* Ti3VNi2Al6 (P2/m): PBEsol volume per atom 14.1 Å³/atom